Simulation summary

r2SCAN+rVV10 predicts that triclinic C16H18Se2 (space group P-1) has a minimum carbon–hydrogen bond distance d_min of 1.08 Å, a smallest carbon–carbon separation d_min of 1.39 Å and a minimum carbon–selenium bond distance d_min of 2.00 Å.